Simulation summary

When a MgAg₃(0001) slab in P6₃/mmc, hexagonal (4.7 Å film) is calculated with EAM (force field), the surface energy is 0.75 J m-2.

We ran PBEsol on a ScRhSi₃(100) slab in Cmmm, orthorhombic (3.9 Å film) and found that its surface energy is 1.60 J m-2.

When a Zr₂ZnSi(010) slab in Amm2, orthorhombic (9.5 Å film) is calculated with r2SCAN+D3(BJ), the surface energy is 2.53 J m-2.

When the (110) surface of CoNi5Cu4 in P4/mmm (3.5 Å film) is calculated with PBEsol, the surface energy is 2.35 J m-2.

When the (11-20) surface of RuCoNi2 in P-6m2 (3.8 Å film) is calculated with BEEF-vdW (remark: doubtful: it includes the strain energy of another functional's geometry), the surface energy is 2.43 J m-2.

When a CaMgY₂(110) slab in P4/mmm, tetragonal (10.6 Å film) is calculated with rev-vdW-DF2 (remark: doubtful: it includes the strain energy of another functional's geometry), the surface energy is 0.89 J m-2.

When a (010)-oriented surface of Fe₂P₂O₇ (ferrous pyrophosphate) in C2/m, monoclinic (4.0 Å film) is calculated with optPBE-vdW (remark: doubtful: it includes the strain energy of another functional's geometry), the surface energy is 0.76 J m-2.

We ran r2SCAN+rVV10 on the (110) surface of AuNiSb in F-43m (6.4 Å film) and found that its surface energy is 1.17 J m-2.

We ran AM05 on a HfMn₆Sn₆(10-11) slab in P6/mmm, hexagonal (12.2 Å film) (remark: doubtful: it includes the strain energy of another functional's geometry) and found that its surface energy is 1.49 J m-2.

We ran MEAM (force field) on the (110) surface of Ni5Cu in P4/mmm (5.2 Å film) and found that its surface energy is 1.81 J m-2.

We ran BEEF-vdW on a Zr₅NiZn₄(110) slab in P4/mmm, tetragonal (9.2 Å film) (remark: doubtful: it includes the strain energy of another functional's geometry) and found that its surface energy is 1.68 J m-2.

When a (11-20)-oriented surface of ScS (scandium monosulfide) in P6₃/mmc, hexagonal (3.6 Å film) is calculated with PBEsol, the surface energy is 1.01 J m-2.